DFT results

Mo3ReS5Se3 (Cm, no. 8), under biaxial strain of -1.2% in the (100) plane by GFN1-xTB (tight binding) → density of states within about 0.4 eV of the Fermi level 0.262 states/eV per atom
Sn5Bi3 (R3m, no. 160) by PET-OMAD-S (machine-learned potential) → volume 30.0 Å³ per atom
Eu2Nd3Ge3C (P6_3/mcm, no. 193) by PBE+U → lattice constant a 9.057 Å, lattice constant c 6.627 Å
YAlN2 (R-3m) by PBEsol → density 5.294 g/cm³, mean distance to the nearest neighbour 2.201 Å, lattice constant a 3.194 Å, lattice constant c 15.32 Å, mean distance from the Al site to its 6 nearest neighbours 2.154 Å